* ZrNi5Al4 (P4/mmm): EAM (force field) minimum optical phonon frequency ω_min at the Γ point (imaginary modes negative) 65.24 cm⁻¹
* Au2CuTa (P4/mmm): PBEsol minimum optical phonon frequency ω_min at the Γ point (imaginary modes negative) 86.07 cm⁻¹
* S2SeY4 (R-3m): PBEsol minimum optical phonon frequency ω_min at the Γ point (imaginary modes negative) 65.74 cm⁻¹
* In3PtSc4 (P4/mmm): PBEsol minimum optical phonon frequency ω_min at the Γ point (imaginary modes negative) 50.95 cm⁻¹
* Cu2SnZr (P63/mmc): PBEsol minimum optical phonon frequency ω_min at the Γ point (imaginary modes negative) 93.91 cm⁻¹
* Au2BiCu2Sn3 (P3m1): PET-MAD-S 1.6 (machine-learned potential) minimum optical phonon frequency ω_min at the Γ point (imaginary modes negative) 41.09 cm⁻¹
* GePt2Si (Pmc21): PBEsol minimum optical phonon frequency ω_min at the Γ point (imaginary modes negative) 17.56 cm⁻¹
* AuBi2F12 (P-1): rVV10 minimum optical phonon frequency ω_min at the Γ point (imaginary modes negative) 35.99 cm⁻¹
* CuLa3O6 (P2/m): PBEsol minimum optical phonon frequency ω_min at the Γ point (imaginary modes negative) 86.75 cm⁻¹
* AgInIrMg (F-43m): PBEsol minimum optical phonon frequency ω_min at the Γ point (imaginary modes negative) 97.22 cm⁻¹
* AsIn3S3 (Cm): PBEsol minimum optical phonon frequency ω_min at the Γ point (imaginary modes negative) 26.88 cm⁻¹
* CaCoF4 (I41/a): MACE-MPA-0 (machine-learned potential) minimum optical phonon frequency ω_min at the Γ point (imaginary modes negative) 83.72 cm⁻¹